DFT results

According to PBEsol, monoclinic N6Si3Y2 [C2/m, monoclinic] has a static dielectric constant κ of 28.
At the HSE06 level, Ti2PtNiGe2 [R3m] (-2% uniaxial strain along [0001]) shows a calculated direct band gap of 1.703 eV.
At the HSE06 level, monoclinic ordered In0.5Ga0.25Al0.25As0.75P0.25 [Cm, monoclinic] shows a calculated E_gap of 1.3 eV.
At the r²SCAN level, tetragonal FeGe3Ir4 [P4/mmm, tetragonal] (remark: doubtful) shows an atomic volume of 14 Å3/atom.
At the N12 level, rhombohedral Al2B2O7Sr [R32, rhombohedral] shows a ΔH_f of -2.9 eV atom⁻¹.
At the PBEsol+SOC level, monoclinic Co5Si [P2/m, monoclinic] shows a magnetic moment of 1.0 μB per atom.
According to PBEsol, tetragonal AsCdLaO [P4/nmm, tetragonal] (remark: without LO-TO splitting) has a highest phonon wavenumber at q = 0 (without LO–TO splitting) of 390 cm⁻¹.
At the PBEsol+DMFT level, rhombohedral OTi3 [R-3c, rhombohedral] shows a maximum long-time d-shell magnetic moment in the paramagnetic phase of 0.116 μB, a maximum instantaneous local moment of a d shell of 1.623 μB and a m*/m_band of 1.247.
At the HSE06 level, Sn3Zn3Te5Se [Cm] (remark: doubtful) shows a m_e* of 0.26 m_0.
According to PBEsol, rhombohedral AlBiO3 [R3c, rhombohedral] has a G_VRH of 81.96 GPa, a Young's modulus E in the Hill approximation of 206.1 GPa, a stiffness matrix element C11 of 308.6 GPa, a stiffness matrix element C12 of 121.9 GPa and a stiffness matrix element C13 of 52.46 GPa.
At the TM level, PbCu2O2 [I41/amd] shows a m_h* (harmonic average over directions) of 0.891 m_0.
At the SOGGA level, cubic CRu3Zr [Pm-3m, cubic] shows a ΔH_f of -0.4 eV atom⁻¹.
According to r²SCAN, LaAg3AuIn [R3m] has a maximum zone-centre phonon frequency ω_max of the modelled cell of 209.9 cm⁻¹.
At the PET-OMat-S (machine-learned potential) level, trigonal As2CaNi2Sc [P-3m1, trigonal] (remark: without LO-TO splitting) shows a highest phonon wavenumber at q = 0 (without LO–TO splitting) of 261 cm⁻¹.
According to B1WC, orthorhombic S2SeZn3 [Pmn21, orthorhombic] has a calculated E_gap of 2.6 eV.
According to TPSS, cubic IrRuSc2 [Fm-3m, cubic] has a calculated E_gap of 0.0 eV.
According to PET-OMat-S (machine-learned potential), tetragonal BCCo2Pt2Y4 [I4/mmm, tetragonal] has a ΔH_f of -0.6 eV atom⁻¹.
As measured, ZnCu2SiS4 (Pmn21) has a smallest direct gap of 3.32 eV (wurtz-stannite, 300 K). According to HSE06, ZnCu2SiS4 [Pmn21] has a calculated direct band gap of 2.715 eV.
At the PBEsol level, tetragonal GaLiSe2 [P-4m2, tetragonal] (remark: without LO-TO splitting) shows a highest phonon wavenumber at q = 0 (without LO–TO splitting) of 377 cm⁻¹.
According to GLLB-SC, monoclinic ordered CaSn0.5Ge0.5Te2 [P2/m, monoclinic] has a calculated direct band gap of 1.904 eV.
According to HSE06, trigonal AgAlCu [P-3m1, trigonal] has a frequency of the lowest Γ-point optical mode (negative values denote imaginary frequencies) of 70.50 cm⁻¹.
According to r²SCAN, Y3ScO [Pm-3m] has a bulk modulus K of 68 GPa.
At the WC level, rhombohedral ordered SbIn0.5Ga0.5S3 [R3, rhombohedral] shows an atomic volume of 23 Å3/atom.
According to HSE06, tetragonal CoGaSr [P4/nmm, tetragonal] has a density of electronic states g(E) within roughly 0.2 eV on either side of the Fermi level of 0.200 states/eV per atom.
According to MACE-MPA-0 (machine-learned potential), rhombohedral ordered Hg0.25Zn0.75Se0.5Te0.5 [R3m, rhombohedral] (+2% uniaxial strain along [1-100], other dimensions held) has a frequency of the lowest Γ-point optical mode (negative values denote imaginary frequencies) of 26.09 cm⁻¹.
At the r²SCAN level, tetragonal AuLa2LiO2Te2 [P-4m2, tetragonal] shows a static dielectric constant κ of 21.
At the r2SCAN+SOC level, tetragonal B2ReTi2 [P4/mbm, tetragonal] shows a density of electronic states g(E) within roughly 0.2 eV on either side of the Fermi level of 0.246 states/eV per atom.
At the r²SCAN level, tetragonal BCaPd3 [P4mm, tetragonal] (+4.5% shear strain between [001] and [110]) shows an average distance from each atom to its closest neighbor of 2.260 Å, a shortest Ca nearest-neighbour distance of 2.864 Å and a longest Ca–X distance (X = first-shell neighbor) of 3.384 Å.
According to r²SCAN, rhombohedral ordered In0.2Ga0.8P [R3m, rhombohedral] (+2% uniaxial strain along [0001]) has a unit-cell parameter a of 3.902 Å, a lattice parameter c of 49.11 Å, a calculated density of 4.220 g/cm³, an average distance from each atom to its closest neighbor of 2.396 Å, a shortest Ga nearest-neighbour distance of 2.375 Å and a longest Ga–X distance (X = first-shell neighbor) of 2.391 Å.
At the rVV10 level, monoclinic NbPtS3Se [Pm, monoclinic] shows an atomic volume of 20 Å3/atom.
At the HSE06 level, Hf3Ga [Pm-3n] shows a density of electronic states g(E) within roughly 0.2 eV on either side of the Fermi level of 0.624 states/eV per atom.
According to r²SCAN, B19 MoIr [Pmma] (-2% biaxial strain in the (001) plane) has a frequency of the lowest Γ-point optical mode (negative values denote imaginary frequencies) of 117.6 cm⁻¹.